Calculated properties

Q: What does DFT (r2SCAN) give for K on Al's site in InAl3P4 (P-43m) (an ordered alloy) (remark: this charge state isn't settled)?
A: The distance from the K atom to its nearest neighbour, P (charge -2) is 2.83 Å and the displacement of the K atom from the lattice site (charge -2) is 0.53 Å.